Simulation summary

β-Si3N4(0001) with 6.0 NH2 and 6.0 NH per nm², etch step (*N)2(*NH)SiF + PF5(g) → (*N)2SiF2···*NH(PF4) (PF5 adding across the Si-N back bond (to *NH)), 1.50 nm² cell / HSE06-D3(BJ)//r2SCAN+rVV10 (remark: r2SCAN+rVV10 missed its lab check on barriers; a higher saddle may lie on the way; other bonds change too; the saddle covers only a later part of the step) / barrier height ΔE‡ above the adsorbed pre-reaction complex: 4.47 eV / transition-state energy relative to the separated reactants: 4.05 eV / effective barrier (largest energy rise from an earlier to a later state along the pathway): 4.47 eV
Si0.5Ge0.5(100)(2×1) with two H per dimer (one on each atom), etch step (*Si)2Ge(OH)2 + H2O(g) + H2O(g) → (*Si)Ge(OH)3 + *SiH + H2O(g) (H2O breaking the Ge-Si back bond, with a second H2O as the proton's relay; once the site has reacted with 1 H2O), fourfold-coordinated Ge, initially 1.79/1.81 Å from its O neighbors and 2.40/2.41 Å from its Si neighbors, 2.40 Å bond dissociates, 1.22 nm² simulation cell / rev-vdW-DF2//r2SCAN+rVV10 (remark: r2SCAN+rVV10 missed its lab check on barriers; one random arrangement of the alloy) / barrier height ΔE‡ above the adsorbed pre-reaction complex: 2.26 eV / transition-state energy relative to the separated reactants: 1.20 eV / reverse barrier from the adsorbed products: 1.51 eV
clean Si(001)-(2×1) under +3.0% biaxial strain, reaction BH3(g) → BH2* + H* (dissociative adsorption) at the two atoms of one dimer (bare Si and bare Si), A = 2.51 nm² per surface cell / HSE06-D3(BJ)//r2SCAN+rVV10 (remark: r2SCAN+rVV10 missed its lab check on barriers) / ΔE‡ (from the adsorbed state): 0.09 eV / transition-state energy relative to the separated reactants: -2.13 eV / reverse activation barrier E_a(rev): 0.01 eV
clean Si(001)-2×1, strained by −1.5% in its plane, reaction Sn (adatom) + Si (top layer) → Sn (top layer) + Si (adatom) (an adatom's exchange into the top layer), 2.29 nm² cell / HSE06-D3(BJ)//r2SCAN+rVV10 (remark: not checked against measurements; a bare dimer is flat rather than buckled in some state; a spin crossing wasn't calculated) / activation barrier relative to an intermediate: 1.42 eV / reverse activation barrier E_a(rev): 1.14 eV / overall reaction barrier, maximum energy rise from any state to a subsequent state: 1.42 eV
otherwise uncovered germanium (001) surface with 2×1 periodicity, reaction Cl* + H* → HCl(g) (recombinative desorption) at the two atoms of one dimer (Ge-Cl and Sn-H), A = 2.56 nm² per surface cell / r2SCAN+rVV10 (remark: this method missed its lab check on barriers) / activation barrier: 1.44 eV / reverse barrier from the adsorbed products: 0.18 eV / overall activation energy, largest rise from any state to a later one, with desorption included: 1.56 eV
bare TiN(100) surface, reaction Mo(PhEt)2 → C16H19Mo* + H* (by C-H scission, on the surface's metal atoms; Mo(PhEt)2 = bis(ethylbenzene)molybdenum) at a full inhibitor layer of pyridine (bound by pyridine → C5H4N* + ½ H2; 4.5 per nm²), less one molecule per cell,, A = 1.78 nm² per cell / rev-vdW-DF2//r2SCAN+rVV10 (remark: not checked against measurements; an unconfirmed saddle) / barrier height measured from the adsorbed state: 2.14 eV
amorphous SiO2 with 4.1 OH/nm², reaction O-H* + (O)2HfCl2* → (O)3HfCl* + HCl (later ligand exchange; following O-H* + HfCl4 → O-HfCl3* + HCl and then O-H* + O-HfCl3* → (O)2HfCl2* + HCl; the grafted Hf is bonded to two O and one OH of the surface), A = 1.45 nm² per surface cell / rev-vdW-DF2//r2SCAN+rVV10 (remark: r2SCAN+rVV10 missed its lab check on barriers; one patch of a glass that a learned potential made) / activation barrier: 0.88 eV / reverse barrier from the adsorbed products: 0.29 eV / overall activation energy, largest rise from any state to a later one, with desorption included: 1.17 eV
clean (110)-oriented InP surface, reaction Mg(C5H5)2(g) → MgC5H5* + C5H5* (dissociative adsorption; MgC5H5 goes to the P atom and C5H5 to the In atom) at two bonded surface atoms (bare In and bare P), A = 1.47 nm² per surface cell / rev-vdW-DF2//r2SCAN+rVV10 (remark: r2SCAN+rVV10 missed its lab check on barriers; a higher saddle may lie on the way; the saddle covers only part of the step; the saddle may be that of another motion) / ΔE‡ (from the adsorbed state): 0.91 eV / transition-state energy relative to the separated reactants: -0.12 eV / reverse barrier (from the adsorbed state): 0.78 eV / overall reaction barrier, maximum energy rise from any state to a subsequent state: 0.91 eV